Pt₂SnSb (P6̄m2) by DFT (r2SCAN) => ε″ (interband, 0.5 eV) 58, ε″ (interband, 0.75 eV) 46, ε″ (interband, 1 eV) 25, ε″ (interband, 1.25 eV) 24, ε″ (interband, 1.5 eV) 26, ε″ (interband, 2 eV) 19
Pt₃Al₂ (I4/mmm) by DFT (r2SCAN) => ε″ (interband, 0.5 eV) 42, ε″ (interband, 0.75 eV) 17, ε″ (interband, 1 eV) 16, ε″ (interband, 1.25 eV) 13, ε″ (interband, 1.5 eV) 13, ε″ (interband, 2 eV) 8.8
Sr₂NiAsO₆ (Fm3̄m) by r2SCAN+U => ε″ (interband, 3 eV) 0.05, ε″ (interband, 5 eV) 1.1
Ag₃Au₈Zn₂ (Cmmm) by DFT (r2SCAN) => ε″ (interband, 3 eV) 5.6, ε″ (interband, 5 eV) 4.4
Cu₆SnGe (Pmm2) by DFT (r2SCAN) => ε″ (interband, 0.5 eV) 69, ε″ (interband, 0.75 eV) 34, ε″ (interband, 1 eV) 17, ε″ (interband, 1.25 eV) 11, ε″ (interband, 1.5 eV) 9.9, ε″ (interband, 2 eV) 17
Sr₂Pd₄Zn₃Sn (P4̄m2) by DFT (r2SCAN) => ε″ (interband, 3 eV) 6.9, ε″ (interband, 5 eV) 4.7
Ti2IrPd (Fm-3m) by DFT (r2SCAN) => ε″ (interband, 0.5 eV) 93, ε″ (interband, 0.75 eV) 68, ε″ (interband, 1 eV) 36, ε″ (interband, 1.25 eV) 18, ε″ (interband, 1.5 eV) 14, ε″ (interband, 2 eV) 9.8
Pd3Te (Fm-3m) by DFT (r2SCAN) => ε″ (interband, 3 eV) 11, ε″ (interband, 5 eV) 5.4
RhIrTe4 (P2/m) by r2SCAN+rVV10 => ε″ (interband, 0.5 eV) 35, ε″ (interband, 0.75 eV) 27, ε″ (interband, 1 eV) 24, ε″ (interband, 1.25 eV) 17, ε″ (interband, 1.5 eV) 16, ε″ (interband, 2 eV) 18
half-Heusler MgNiBi by DFT (r2SCAN) => ε″ (interband, 0.5 eV) 15, ε″ (interband, 0.75 eV) 20, ε″ (interband, 1 eV) 9.4, ε″ (interband, 1.25 eV) 5.0, ε″ (interband, 1.5 eV) 7.5, ε″ (interband, 2 eV) 3.1
CaCoRuB₂ (I4̄m2) by DFT (r2SCAN) => ε″ (interband, 3 eV) 8.2, ε″ (interband, 5 eV) 6.3
SrNiSi (P2₁3) by DFT (r2SCAN) => ε″ (interband, 0.5 eV) 23, ε″ (interband, 0.75 eV) 34, ε″ (interband, 1 eV) 34, ε″ (interband, 1.25 eV) 23, ε″ (interband, 1.5 eV) 19, ε″ (interband, 2 eV) 20
Sr₅Rh₂Ag (I4/mcm) by DFT (r2SCAN) => ε″ (interband, 3 eV) 7.1, ε″ (interband, 5 eV) 2.3
Sc₂GaTe (Cmcm) by DFT (r2SCAN) => ε″ (interband, 0.5 eV) 28, ε″ (interband, 0.75 eV) 24, ε″ (interband, 1 eV) 23, ε″ (interband, 1.25 eV) 15, ε″ (interband, 1.5 eV) 17, ε″ (interband, 2 eV) 10
Zr₃Ir₂Sn₃ (P6̄2m) by DFT (r2SCAN) => ε″ (interband, 0.5 eV) 57, ε″ (interband, 0.75 eV) 41, ε″ (interband, 1 eV) 54, ε″ (interband, 1.25 eV) 37, ε″ (interband, 1.5 eV) 33, ε″ (interband, 2 eV) 21
Y₃Ir₇B₂ (R3̄m) by DFT (r2SCAN) => ε″ (interband, 3 eV) 17, ε″ (interband, 5 eV) 7.7
Cu₄Zn₃Al (I4/mmm) by DFT (r2SCAN) => ε″ (interband, 0.5 eV) 27, ε″ (interband, 0.75 eV) 5.4, ε″ (interband, 1 eV) 2.3, ε″ (interband, 1.25 eV) 1.3, ε″ (interband, 1.5 eV) 0.98, ε″ (interband, 2 eV) 2.9
La₂Cu₄AgGa₃ (P4̄m2) by DFT (r2SCAN) => ε″ (interband, 3 eV) 8.0, ε″ (interband, 5 eV) 7.0
Mn₂AlSi (Pmmm) by DFT (r2SCAN) => ε″ (interband, 0.5 eV) 31, ε″ (interband, 0.75 eV) 34, ε″ (interband, 1 eV) 35, ε″ (interband, 1.25 eV) 28, ε″ (interband, 1.5 eV) 24, ε″ (interband, 2 eV) 20
NbSe₃ (Cmcm) by r2SCAN+rVV10 => ε″ (interband, 3 eV) 10, ε″ (interband, 5 eV) 10
CaCu₉Cd₂ (P4/mbm) by DFT (r2SCAN) => ε″ (interband, 0.5 eV) 113, ε″ (interband, 0.75 eV) 70, ε″ (interband, 1 eV) 38, ε″ (interband, 1.25 eV) 23, ε″ (interband, 1.5 eV) 14, ε″ (interband, 2 eV) 8.1
CaCuSn2 (P21/m) by DFT (r2SCAN) => ε″ (interband, 0.5 eV) 25, ε″ (interband, 0.75 eV) 17, ε″ (interband, 1 eV) 13, ε″ (interband, 1.25 eV) 20, ε″ (interband, 1.5 eV) 20, ε″ (interband, 2 eV) 18
La₅P₄F (I4) by r2SCAN+rVV10 => ε″ (interband, 3 eV) 6.7, ε″ (interband, 5 eV) 6.0
Sr3Ni4Al2 (C2/m) by DFT (r2SCAN) => ε″ (interband, 3 eV) 7.9, ε″ (interband, 5 eV) 3.1
Cu2Zn6Al (C2/m) by DFT (r2SCAN) => ε″ (interband, 3 eV) 18, ε″ (interband, 5 eV) 3.8
Zr₄CAs₂N (P3̄m1) by DFT (r2SCAN) => ε″ (interband, 3 eV) 15, ε″ (interband, 5 eV) 8.5
Sr₂PtAuAl₄ (Amm2) by DFT (r2SCAN) => ε″ (interband, 0.5 eV) 49, ε″ (interband, 0.75 eV) 35, ε″ (interband, 1 eV) 21, ε″ (interband, 1.25 eV) 17, ε″ (interband, 1.5 eV) 17, ε″ (interband, 2 eV) 11
Pt₈As (I4/mmm) by DFT (r2SCAN) => ε″ (interband, 3 eV) 14, ε″ (interband, 5 eV) 5.6
Mg₃Cr₃O₈ (R3̄m) by r2SCAN+U => ε″ (interband, 0.5 eV) 8.9, ε″ (interband, 0.75 eV) 2.6, ε″ (interband, 1 eV) 0.33, ε″ (interband, 1.25 eV) 0.19, ε″ (interband, 1.5 eV) 0.27, ε″ (interband, 2 eV) 0.53
HfZrSi₄ (Amm2) by DFT (r2SCAN) => ε″ (interband, 3 eV) 20, ε″ (interband, 5 eV) 15
Ag₂Zn₄Al₃ (C2/m) by DFT (r2SCAN) => ε″ (interband, 0.5 eV) 124, ε″ (interband, 0.75 eV) 78, ε″ (interband, 1 eV) 70, ε″ (interband, 1.25 eV) 59, ε″ (interband, 1.5 eV) 49, ε″ (interband, 2 eV) 31
Sr₂AgAu₇ (P4̄m2) by DFT (r2SCAN) => ε″ (interband, 0.5 eV) 67, ε″ (interband, 0.75 eV) 47, ε″ (interband, 1 eV) 32, ε″ (interband, 1.25 eV) 21, ε″ (interband, 1.5 eV) 13, ε″ (interband, 2 eV) 9.6